Simulation summary

DFT-r2SCAN predicts that BaS2O [Aea2, No. 41] (remark: doubtful: two programs disagree under PBEsol) has an effective mass of electrons of 0.90 m0.
HISS predicts that SnCdS2 [P63mc, No. 186] has an effective mass of electrons of 0.36 m0.
DFT-PBEsol predicts that PtPdCs4Te4 [C2/m, No. 12] has an effective mass of electrons of 0.73 m0.
r2SCAN+SOC predicts that CaSr2BN3 [P4/mmm, No. 123] has an effective mass of electrons of 0.33 m0.
vdW-DF2 gives ScSiGeTaO8 [I-4m2, No. 119] (remark: doubtful) an effective mass of electrons of 0.64 m0.
DFT-PBEsol gives cadmium sulfide [Cm, No. 8] an effective mass of electrons of 0.11 m0. Experimentally, CdS (wurtzite, P63mc) has an electron mass of 0.21 m_e (300 K).
DFT-r2SCAN gives HfSSe [C2/m, No. 12] an effective mass of electrons of 0.56 m0.
DFT (LDA) predicts that a sheet of CaSb2O4 [C2/m] (1 layer) (remark: doubtful) has an effective mass of electrons of 1.11 m0.
optB88-vdW gives BiCs4SbO5 [Cm, No. 8] (remark: doubtful) an effective mass of electrons of 1.31 m0.
DFT-PBEsol gives Ba2Li2PSb [P-6m2, No. 187] an effective mass of electrons of 0.35 m0.
DFT (LDA) gives PtPdF8 [Imm2, No. 44] (remark: doubtful: it relaxed to a cell whose proportions differ from the given one's by over 8%) an effective mass of electrons of 2.65 m0.
rMS-RPBEl predicts that Al2Cu2STe3 [C2, No. 5] has an effective mass of electrons of 0.20 m0.